Computed values

A Si atom (in a molecule with no bond to the surface; bonded to N and 3 C; one of 2 alike) of intact adsorbed SiMe3(NHSiMe3) on adsorbate-free Ir (111) facet (θ = 0.98 nm⁻²) was studied in PBEsol ΔSCF on r2SCAN+rVV10 geometries (remark: not checked against measurements; at best metastable, as a reacted form is lower), where its core-level Si 2p3/2 binding-energy shift (relative to Si bonded to N and 3 C in gaseous SiMe3(NHSiMe3), after adding the adsorbate-free surface's work function) equals -0.59 eV.
An O atom (bonded to 3 In at 2.07 to 2.14 Å) in amorphous In-Zn oxide (In:Zn = 5:1) (defect-free, quenched sample 3) was studied in LAK on r2SCAN geometries (remark: such values missed their lab check; a learned potential made the glass), where its ¹⁷O quadrupole coupling C_Q (eQV_zz/h) equals 4.67 MHz.